Calculations on Ba2BiLi2Sb [Imma, orthorhombic] with r2SCAN yield a calculated minimum direct energy gap of 0.562 eV. With LC-ωPBE, we obtain for C4H6N2Se4 [P-1, triclinic] (at a pressure of 1 GPa) a calculated minimum direct energy gap of 5.815 eV. Calculations on Mg2BeZn2Te5 [I-4m2] (-2.4% uniaxial strain along [110], other dimensions held) with HSE06 yield a calculated minimum direct energy gap of 2.788 eV, an E(ε) − E(0) of 3.575 meV/atom and an axial stress under uniaxial loading (tensile positive) of -1.570 GPa. With r²SCAN+D3(BJ), we obtain for C14H4Te12 [P-1, triclinic] a calculated minimum direct energy gap of 0.575 eV. Calculations on MgCdHg4Zn2Te8 [Cm] with r2SCAN yield a calculated minimum direct energy gap of 0.351 eV. With HSE06, we obtain for AuCs5O2Te [P4/mmm, tetragonal] a calculated minimum direct energy gap of 2.221 eV and a median optical transition energy E_med of 6.962 eV. With HSE06, we obtain for K5HBr4 [R-3m] a calculated minimum direct energy gap of 4.703 eV. Calculations on rock-salt CsF [Fm-3m] with GW (G0W0 from PBEsol) yield a calculated minimum direct energy gap of 8.672 eV.